First-principles data

According to RPBE, Y2Rh12Si7 (P-3) has a H adsorption energy (RPBE) of -0.67 eV, a CO adsorption energy (RPBE) of -1.877 eV and a ΔE(*H) − ΔE(*CO) (GGA-RPBE) of 1.21 eV.
At the RPBE level, the Nb2IrAl3 (10-10) surface (P63/mmc) shows a H adsorption energy (RPBE) of -0.66 eV, a S adsorption energy (RPBE) of -2.59 eV and a DFT-RPBE ΔΔE_ads(H − S) of 1.93 eV.